First-principles data

| crystal | space group | functional | V/N [Å^3/atom] |
|---|---|---|---|
| LiScTiO4 | P4122 | r2SCAN meta-GGA | 11.0 |